First-principles data

orthorhombic GeNb5 (space group Cmmm)
functional: DFT (PBEsol)
volume: 17 Å^3/atom

orthorhombic Au2BaCuPt2 (space group Cccm)
functional: PET-OMAD-S (machine-learned potential)
volume: 19 Å^3/atom

orthorhombic MgO3Zn2 (space group C222_1)
functional: HSE06 hybrid DFT
volume: 12 Å^3/atom

tetragonal AlGaNa2O4 (space group I-4)
functional: HSE06 hybrid DFT
volume: 13 Å^3/atom

monoclinic Al3As4B (space group Cm)
functional: DFT (PBEsol)
volume: 20 Å^3/atom

tetragonal CoSc4 (space group I4/m)
functional: GAM
volume: 21 Å^3/atom

orthorhombic FeGa4In4Ru3 (space group Imm2)
functional: DFT (PBEsol)
volume: 16 Å^3/atom

AgHg2BSe4 (space group I-4)
functional: DFT (PBEsol)
volume: 24 Å^3/atom